the NH₃/GaAs(110) adsorption system with a bare substrate (0.74 intact molecules per nm²) was studied in r2SCAN+rVV10 (remark: this method missed its lab check), where its E_ad (negative values indicate attraction to the surface) equals -1.35 eV.
the surface reaction SiBr₂N(CH₃)₂(a) → SiBrN(CH₃)₂(a) + Br(a) on the Si termination of hexagonal MoSi₂(101̄1) was studied in r2SCAN+rVV10//rev-vdW-DF2 (remark: the same calculation in rev-vdW-DF2 missed its lab check), where its activation barrier relative to the adsorbed reactant equals 0.18 eV.
An O atom (bonded to 3 In and 1 Zn; 3.64 Å from the defect) at an O vacancy (charge +2; the missing O was bonded to 3 In; nearest metals In at 2.2 Å, In at 2.9 Å, In at 3.0 Å, Zn at 3.1 Å and Ga at 3.6 Å) in a-InGaZnO (In:Ga:Zn = 2:1:2) was studied in r2SCAN meta-GGA (remark: such values missed their lab check; a learned potential made the glass), where its ¹⁷O NMR quadrupolar coupling parameter C_Q equals -4.07 MHz and its asymmetry parameter η of the electric field gradient tensor equals 0.68.
gaseous CdH⁺ (singlet, cation of: cadmium monohydride) was studied in ωB97X-D3(BJ), where its Cd Hirshfeld charge equals 0.97 e and its H Hirshfeld charge equals 0.03 e.
Within r2SCAN+rVV10, one Mo atom on a free-standing trigonal-prismatic (1H) MoSe₂ monolayer lacking one Se atom in the upper face and the Se atom directly beneath it (remark: not checked against measurements; leaving the opening costs more) is found to have a through-sheet diffusion barrier from where the atom lands of 1.67 eV.
The band of the antisymmetric Si-C stretch of CH3 bonded to Si (mixed with the skeletal bend at Si bonded to two C, Cl and O; rock of CH3 bonded to Si; one mode per cell) at the reacting site after the step O-H* + SiMe3Cl → O-SiMe2Cl* + CH4 on a-SiO₂ surface at a coverage of 4.1 OH/nm² (A_cell = 1.5 nm²) was studied in DFT (PBEsol) (remark: such values missed their lab check in r2SCAN+rVV10; one small patch, and a learned potential made the glass; the product may have lower forms), where its harmonic frequency equals 798 cm^-1.
Within HSE06 hybrid DFT, wz-AlN:Ga,Lu with 12.5% Ga and 12.5% Lu as percentages of all cation sites (fully relaxed, single Al₃₆Ga₆Lu₆N₄₈ SQS) (remark: the same calculation in r2SCAN+rVV10 missed its lab check) is found to have a k_t² of 8.6 %.
Within rev-vdW-DF2, SiFI adsorbed on Si-terminated PtSi(011) (axes b < a < c) is found to have a Bader charge on the adsorbate (net) of 0.21 e, a Δφ on adsorption at 1.58 nm² per adsorbate of 0.18 eV and a highest unscaled harmonic adsorbate frequency ω_max of 793 cm^-1.
one F atom replacing one O atom in a-InGaZnO₄ cooled at a rate of 270 K ps⁻¹ (charge +1, as a fluoride ion, with F bonded to Ga at 1.91 Å, In at 2.24 Å, Zn at 2.34 Å) was studied in r2SCAN meta-GGA (remark: a learned potential made the glass), where its highest harmonic LVM wavenumber of the defect in a rigid host equals 442 cm^-1 and its QTAIM charge of that F atom equals -0.80 e.
F_O in amorphous In-Zn oxide (In:Zn = 1:1) (charge -1, as a fluoride ion, with two electrons trapped near it, with F bonded to In at 2.15 Å, In at 2.20 Å) was studied in r2SCAN meta-GGA (remark: a learned potential made the glass; in a larger cell the conduction band may take its electrons; the ion has left its site, so it's more like an interstitial near a neutral vacancy), where its highest harmonic LVM wavenumber of the defect in a rigid host equals 392 cm^-1 and its QTAIM charge of that F atom equals -0.80 e.
The reaction H* + H* → H2(g) (recombinative desorption) at neighbouring atoms of two dimers in one row (Si-H and Si-H) on H-passivated Si(001)-(2×1) with one As atom immediately below the reaction site (lateral cell area of 2.36 nm²) was studied in HSE06-D3(BJ)//r2SCAN+rVV10 (remark: r2SCAN+rVV10 missed its lab check on barriers; its electronic state is in doubt), where its energy barrier equals 1.63 eV and its ΔE‡_rev (adsorbed products) equals 0.46 eV.
ZrCp(NMe2)3 adsorbed on bare monoclinic HfO2(-111) (0.76 intact molecules per nm²) was studied in r2SCAN+rVV10 (remark: not checked against measurements), where its E_ad (negative values indicate attraction to the surface) equals -3.16 eV.
Within PBE0-D3(BJ)//ωB97X-D3(BJ), the gas-phase dissociative electron attachment e⁻ + SiH3(NEtMe) → SiH2(NEtMe)⁻ + H (remark: not checked against measurements) is found to have a thermodynamic threshold (T = 0 K) of 2.55 eV.
cyclo[C(C(C)(CH₃))CHCHC(CH)CHCH]* → cyclo[C(C(C)(CH₃))CHCHC(C)CHCH]* + H* on Ru(101̄1) was studied in harmonic transition-state theory on RPBE//rev-vdW-DF2, where its log10 of the forward rate coefficient in s⁻¹ at 200 °C equals 7.8, its log10 of the forward rate coefficient in s⁻¹ at 300 °C equals 8.8, its log10 of the forward rate coefficient in s⁻¹ at 400 °C equals 9.5 and its log10 k_b (s⁻¹ per site, unit coverages) at 300 °C equals 5.9.
Within RPBE on rescaled r2SCAN geometries, a free-standing (100) slab, 0.66 nm thick, of CoSi (P2₁3, cubic) (12-atomic-layer slab, Co/Si termination on both sides, each cleaved 0.87 Å above the next Co/Si layer, in-plane current along the more conductive <100> direction at 300 K) (remark: not checked against measurements; functionals differ widely on its moments; very sensitive to the Fermi level) is found to have a G_ball/W of 2.48 G₀/nm, a Sharvin conductance per unit area of 0.287 ×10¹⁵ S/m², a (G_bal/A)/(G_bal/A)_bulk of 3.81, a conductivity ratio σ/σ_bulk assuming equal, constant relaxation times of 4.97 and a majority-spin ballistic conductance fraction G_maj/(G_maj + G_min) of 70 %.
Within CCSD(T)//ωB97X-D3(BJ), the gas-phase reaction e + RuH₂Cl → RuH₂⁺ + Cl + 2e with rearrangement of the fragment ion (remark: not checked against measurements; a species has a lower, rearranged form) is found to have a thermodynamic threshold (T = 0 K) of 10.82 eV.